First-principles data

Calculations on InScZnO<sub>4</sub> [No. 160] (constrained to the InGaZnO<sub>4</sub> lattice) with RPBE yield a calculated band gap E<sub>g</sub> of 2.40 eV.
Calculations on Pb<sub>3</sub>HgSe<sub>4</sub> [No. 6] with GGA-PBEsol yield a crystal density of 7.195 g/cc, a ⟨d<sub>NN</sub>⟩ of 2.821 Å, a lattice parameter a of 6.122 Å, a lattice constant b of 4.633 Å, a unit cell dimension c of 9.260 Å and a conventional-cell β of 90.12 deg.